Calculated properties

Task: estimate the DFT (r2SCAN) result for the Mn-In-Al compound MnInAl [Pmmm].
Answer: density of electronic states g(E) within roughly 0.4 eV on either side of the Fermi level 0.544 states/eV per atom and largest atomic spin magnetic moment 3.231 μ_B

Task: estimate the HISS result for the Hf-Zr-Al compound HfZrAl [Pm].
Answer: density of electronic states g(E) within roughly 0.4 eV on either side of the Fermi level 0.416 states/eV per atom and formation energy referenced to the P-62m phases of Zr2Al and Hf2Al 11.78 meV per atom

Task: estimate the r2SCAN+SOC result for the Nb-Ni-Ru compound Nb8Ni3Ru [C2/m] (-3% biaxial strain in the (001) plane).
Answer: density of electronic states g(E) within roughly 0.4 eV on either side of the Fermi level 0.949 states/eV per atom, elastic strain energy 22.94 meV per atom and half-trace of the in-plane stress tensor (compression negative) -7.893 GPa

Task: estimate the DFT-PBEsol result for Mg6CdZnSe8 [P4/mmm] (on the lattice of Mg6CdZnS8) (remark: doubtful).
Answer: density of electronic states g(E) within roughly 0.4 eV on either side of the Fermi level 0.083 states/eV per atom

Q: What does r2SCAN+SOC give for the rubidium potassium tungsten sulfide Rb2KWS4 [I-42m]?
A: The density of electronic states g(E) within roughly 0.4 eV on either side of the Fermi level is 0.568 states/eV per atom.

Q: What does TM give for the W-Mo compound WMo2 [Fmmm]?
A: The density of electronic states g(E) within roughly 0.4 eV on either side of the Fermi level is 0.575 states/eV per atom.

Q: What does DFT-PBEsol give for the zirconium nitride Zr3N [P6322]?
A: The density of electronic states g(E) within roughly 0.4 eV on either side of the Fermi level is 0.755 states/eV per atom and the highest Gamma-point phonon wavenumber of the calculated cell is 510.9 1/cm.

Q: What does vdW-DF-cx give for the tantalum boride Ta3B4 [Immm]?
A: The density of electronic states g(E) within roughly 0.4 eV on either side of the Fermi level is 0.271 states/eV per atom.

Task: estimate the GAM result for Y2HfZrSb2 [Immm].
Answer: density of electronic states g(E) within roughly 0.4 eV on either side of the Fermi level 0.905 states/eV per atom and formation energy referenced to the I4/mmm phases of YZrSb and YHfSb -1.682 meV per atom

Q: What does vdW-DF-C09 give for the yttrium zirconium antimonide YZrSb [P4/nmm]?
A: The density of electronic states g(E) within roughly 0.4 eV on either side of the Fermi level is 0.845 states/eV per atom.

Q: What does HISS+SOC give for the La-Ni-Cu compound LaNi3Cu2 [P6/mmm]?
A: The density of electronic states g(E) within roughly 0.4 eV on either side of the Fermi level is 0.317 states/eV per atom.

Task: estimate the DFT (LDA) result for AlB2-type BaGa2.
Answer: density of electronic states g(E) within roughly 0.4 eV on either side of the Fermi level 0.596 states/eV per atom